Computed values

LDA on r²SCAN+rVV10 geometries predicts that a substrate-free Hf₀.₅Zr₀.₅O₂ film 5 cation layers thick, cut parallel to the (101) plane of the tetragonal P42/nmc crystal (indexed on a 3.6 × 3.6 × 5.2 Å cell, Hf and Zr in alternate planes, with 3 NH3 taken up on each face per 45 Å² cell) (remark: not checked against measurements; it may have no barrier to the lower form; sensitive to the arrangement of H; only metastable) has a magnitude of the difference between its faces' vacuum levels of 0.07 eV.